Calculations on MoCl5 adsorbed on a full inhibitor layer of phenol (bound by phenol → C6H5O* + H*; 1.7 per nm²), less one molecule per cell, on amorphous Si3N4 with 4.3 NH2 and 4.3 NH per nm² (1.16 nm² cell) with r2SCAN+rVV10 (remark: its electronic state is in doubt; one patch of a glass that a learned potential made; the slab has a lower form) yield a shortest distance from the molecule's Cl to the surface's H of 2.35 Å, a shortest distance from the molecule's Mo to the surface's N of 2.33 Å, a height of the precursor's Mo above the undisturbed layer's top heavy atom of -2.4 Å and a net Bader charge of the adsorbed molecule of -0.40 e. With r2SCAN+rVV10, we obtain for HfCl4 adsorbed on a full inhibitor layer of butyl(dimethylamino)dimethylsilane (bound by SiMe2(nBu)(NMe2) + H* → SiC6H15* + C2H7N; 2.5 per nm²), less one molecule per cell, on amorphous HfO2 with 6.7 OH per nm² (1.19 nm² cell) (remark: one patch of a glass that a learned potential made) a shortest distance from the molecule's Cl to the surface's H of 2.41 Å, a shortest distance from the molecule's Cl to the surface's Hf of 2.73 Å, a shortest distance from the molecule's Hf to the surface's O of 2.09 Å, a height of the precursor's Hf above the undisturbed layer's top heavy atom of -0.7 Å and a net Bader charge of the adsorbed molecule of -0.06 e.